{"compound": "ballistically displaced Zn in GaN subjected to +1% strain", "method": "PBEsol Born-Oppenheimer dynamics with relativistic knock-on kinematics", "least electron energy that displaces [keV]": 296}
{"compound": "ballistically displaced Hg in GaP subjected to −2% strain", "method": "VASP (LDA)", "least electron energy that displaces [keV]": 647, "energy of the Frenkel pair [eV]": 5.01, "barrier against return [eV]": 0.204, "pair's relaxation volume [Å³]": -7.14}
{"compound": "ballistically displaced Hg in AlAs subjected to −2.5% strain", "method": "PBEsol Born-Oppenheimer dynamics with relativistic knock-on kinematics", "least electron energy that displaces [keV]": 413}
{"compound": "Cd knocked out of GaN at +1.2% strain", "method": "VASP (LDA)", "least electron energy that displaces [keV]": 654, "energy of the Frenkel pair [eV]": 9.91, "barrier against return [eV]": 0.0701, "pair's relaxation volume [Å³]": 14.8}
{"compound": "ballistically displaced Cd in GaP subjected to +1% strain", "method": "PBEsol Born-Oppenheimer dynamics with relativistic knock-on kinematics", "least electron energy that displaces [keV]": 273}
{"compound": "Tl knocked out of InSb at −1% strain", "method": "PBEsol Born-Oppenheimer dynamics with relativistic knock-on kinematics", "least electron energy that displaces [keV]": 380}
{"compound": "ballistically displaced Cd in GaSb subjected to −2.2% strain", "method": "PBEsol Born-Oppenheimer dynamics with relativistic knock-on kinematics", "least electron energy that displaces [keV]": 240}
{"compound": "ballistically displaced Tl in GaSb subjected to +1% strain", "method": "PBEsol Born-Oppenheimer dynamics with relativistic knock-on kinematics", "least electron energy that displaces [keV]": 408}
{"compound": "Tl knocked out of GaAs at +1.5% strain", "method": "PBEsol Born-Oppenheimer dynamics with relativistic knock-on kinematics", "least electron energy that displaces [keV]": 475}
{"compound": "ballistically displaced Mg in GaN subjected to −1.1% strain", "method": "VASP (LDA)", "least electron energy that displaces [keV]": 157, "energy of the Frenkel pair [eV]": 8.22, "barrier against return [eV]": 1.36, "pair's relaxation volume [Å³]": 10.1}
{"compound": "ballistically displaced Cd in AlP subjected to +0.2% strain", "method": "PBEsol Born-Oppenheimer dynamics with relativistic knock-on kinematics", "least electron energy that displaces [keV]": 275}
{"compound": "ballistically displaced Sn in GaAs subjected to +2% strain", "method": "VASP (LDA)", "least electron energy that displaces [keV]": 422, "energy of the Frenkel pair [eV]": 5.31, "barrier against return [eV]": 0.415, "pair's relaxation volume [Å³]": 2.53}